Computed values

With PBEsol at r2SCAN's lattice, we obtain for C on O's site next to Si on Hf's site in HfO2 (space group Pca21) (charge +2, at a 4-fold site of O, C1 symmetry, local vibrational mode: the 3rd highest of 3, shared by the defect's C and Si) (remark: its lab check passed, but had no case like this; the structure may be metastable in r2SCAN) a harmonic vibrational frequency (96-site supercell, single k-point) of 831 cm-1.
With RPBE//rev-vdW-DF2, we obtain for Al(CH<sub>3</sub>)<sub>2</sub>Cl adsorbed at Al/Ni-terminated NiAl(110) with 3.0 nm⁻² of pre-adsorbed Me-amd (1.64 nm² cell, Me-amd: N,N'-dimethylacetamidinate) (remark: the same calculation in rev-vdW-DF2 missed its lab check on clean surfaces; the clean surface's cell may differ in width; it binds differently on the clean surface) a change in adsorption energy relative to the clean surface (positive = weaker binding) of 0.57 eV.
Calculations on the V_O + 2H defect close to the orthorhombic Hf<sub>0.5</sub>Zr<sub>0.5</sub>O<sub>2</sub>(100)/amorphous Al<sub>2</sub>O<sub>3</sub> interface (within non-crystalline Al<sub>2</sub>O<sub>3</sub>, 0.0 Å from interface no. 1) with DFT-HSE06 (remark: one site in one model) yield a net spin moment of the cell at charge +1 of 1 μ_B and a Hirshfeld spin population of the most spin-polarized atom, Zr, charge state +1 of 0.38 μ_B.
With optB88-vdW//rev-vdW-DF2, we obtain for the reaction Al(CH3)3* → Al(CH3)2* + CH3* on Al/Ru-terminated RuAl(110) (remark: the same calculation in rev-vdW-DF2 missed its lab check; further bonds break past the saddle) a barrier height from the adsorbed reactant to the transition state of 0.11 eV and an E<sub>a</sub>,app (from the gas-phase reactant) of -1.66 eV.
With r2SCAN ΔSCF on r2SCAN+rVV10 geometries, we obtain for a Zr atom (bonded to 4 O, and to 3 O of the surface) of intact adsorbed Zr(OMe)4 on hydroxylated α-Al<sub>2</sub>O<sub>3</sub>(0001) surface with 15.3 bridging OH groups per nm² (adsorbed at an areal density of 0.73/nm²) (remark: its lab check passed, but had no case like this; its calibration, in a metal, may not carry over; less sure for a transition metal in a compound) an E<sub>B</sub>(Zr 3d5/2) (adsorbate-free surface E<sub>vac</sub> = 0, calibrated to one experimental line) of 185.50 eV.
With DFT-HSE06, we obtain for V_O near the SiO<sub>2</sub>/Al<sub>0.25</sub>Ga<sub>0.75</sub>N interface on the polar faces of Al<sub>0.25</sub>Ga<sub>0.75</sub>N (depth 5.8 Å in a-SiO<sub>2</sub> from interface 2 with the N face (000-1) of Al<sub>0.25</sub>Ga<sub>0.75</sub>N, site with 2 Si neighbours) (remark: one site in one model; a metastable level; a nearby site is lower; a lower state of another sort isn't counted; not converged with the cell's size; this method missed its lab check) an E(+2/+1) − E<sub>V</sub>, with E<sub>V</sub> of Al<sub>0.25</sub>Ga<sub>0.75</sub>N of 1.36 eV, an E<sub>C</sub> − E<sub>t</sub> (+2/+1, Al<sub>0.25</sub>Ga<sub>0.75</sub>N) of 2.36 eV, a trap energy E<sub>T</sub> − E<sub>V</sub> for the +2/+1 transition, with respect to the a-SiO<sub>2</sub> valence band of 2.19 eV and a conduction band minimum of amorphous SiO<sub>2</sub> minus the (+2/+1) charge transition level of 5.29 eV.
Calculations on the gas-phase ligand exchange Zn(C2H5)2 + Al(N(CH3)2)3 → Zn(N(CH3)2)(C2H5) + Al(N(CH3)2)2(C2H5) with collision-limit rate theory on ωB97M-V//ωB97X-D3(BJ) (remark: not checked against measurements; no saddle was found, and the real rate may be far lower; the pair may be trapped as a complex) yield a common logarithm of an upper bound on the high-pressure-limit reaction probability per collision at 100 °C of -5.6, a common logarithm of an upper bound on the high-pressure-limit reaction probability per collision at 200 °C of -4.1, a common logarithm of an upper bound on the high-pressure-limit reaction probability per collision at 300 °C of -3.2 and a common logarithm of an upper bound on the high-pressure-limit reaction probability per collision at 400 °C of -2.6.
Calculations on scandium replacing silicon in beta-silicon nitride (charge 0, spin 1/2, about Cs symmetry, nucleus: Si with 4 N at 1.71 to 1.74 Å, 1.74 Å from the atom with the most spin, the lower in isotropic coupling's size of 2 such) with r2SCAN on HSE06 geometries yield an integrated spin magnetization in the atom's Voronoi volume of 0.001 electrons.
Calculations on loss of one I atom from adsorbed SiICH3 to the surface, forming SiCH3* and I*, on Si-terminated Mo5Si3(110) with r2SCAN+rVV10//rev-vdW-DF2 (remark: the same calculation in rev-vdW-DF2 missed its lab check) yield a barrier height from the adsorbed reactant to the transition state of 0.27 eV.
Calculations on a complex of a native silicon interstitial and a substitutional boron impurity in diamond cubic silicon (total magnetic moment 0 μB for q = +1 and 1 μB for q = 0) with HISS (remark: one charge is never the lowest (negative U); such values missed their lab check) yield a vertical defect-to-conduction-band transition energy, initial charge 0 of 1.05 eV and a vertical photoluminescence energy for hole capture at charge 0 of 0.36 eV.
With DFT-r2SCAN, we obtain for an O atom (bonded to 4 Ga; to 3 Ga without the defect; 3.72 Å from the defect) at an O vacancy (charge +2; the missing O was bonded to 3 Ga; nearest metals Ga at 2.3 Å, Ga at 2.3 Å, Ga at 2.9 Å, Ga at 3.0 Å and Zn at 3.3 Å) in a-GaZnO (Ga:Zn = 5:1) (remark: not checked against measurements; a learned potential made the glass; includes a lasting rearrangement of the glass; without the cell's charged background, about 0.2 eV higher per unit of positive charge; with the core hole its sign may differ) an initial-state O 1s core-level shift (CLS) from the mean O binding energy in the defect-free film of 0.67 eV and a defect-induced initial-state shift in the O 1s binding energy of the same atom of 0.14 eV.
With DFT-r2SCAN, we obtain for an In atom (bonded to 5 O at 2.04 to 2.18 Å) in a-InZnO (In:Zn = 1:2) (quenched, defect-free, sample ID 4) (remark: such values missed their lab check, which had only other elements; a learned potential made the glass) a ¹¹⁵In NMR quadrupolar coupling parameter C_Q of 120 MHz and an electric-field-gradient (EFG) asymmetry η of 0.33.
Calculations on interstitial tantalum in zinc-blende gallium arsenide (charge +2, spin 3/2, about Td symmetry, nucleus: As with 4 Ga at 2.48 to 2.54 Å and 1 Ta at 2.84 Å, 2.84 Å from the atom with the most spin, mean of 6 alike) with DFT-HSE06 yield a ⁷⁵As NQCC of -29.1 MHz, an EFG asymmetry (V<sub>xx</sub> − V<sub>yy</sub>)/V<sub>zz</sub> of 0.75, an integrated spin magnetization in the atom's Voronoi volume of 0.107 electrons, a l = 1 component of the spin population in the atom's PAW sphere of 0.034 electrons and a d-projected spin magnetization within the atom's PAW sphere of 0.004 electrons.
With DD-RSH-CAM, we obtain for interstitial carbon in zinc-blende ZnS a nearest-neighbor C-S distance (charge state +4) of 1.70 Å, a nearest-neighbor C-S distance (charge state +3) of 1.74 Å, a nearest-neighbor C-S distance (charge state +2) of 1.69 Å, a nearest-neighbor C-S distance (charge state +1) of 1.58 Å, a nearest-neighbor C-S distance (charge state 0) of 1.65 Å and a nearest-neighbor C-S distance (charge state -1) of 1.70 Å.
Calculations on a complex of calcium replacing aluminum and calcium replacing aluminum in wurtzite aluminum nitride (defect charge +1, electron spin 3/2, point symmetry ~C1) with r2SCAN on HSE06 geometries (remark: the ground state is unsure) yield a net unpaired spin on all aluminum atoms combined of -0.01 electrons, a net unpaired spin on all calcium atoms combined of 0.14 electrons and a net unpaired spin on all nitrogen atoms combined of 2.87 electrons.
Calculations on an added Mo atom in a-MgAl<sub>2</sub>O<sub>4</sub> (net charge +3, Fermi energy at midgap, cell average over ground-state sites) with PBEsol on r2SCAN geometries (remark: not checked against measurements; a learned potential made the glass) yield a solution energy referenced to bulk Mo of 3.19 eV and a solution energy relative to an isolated Mo atom of -3.93 eV.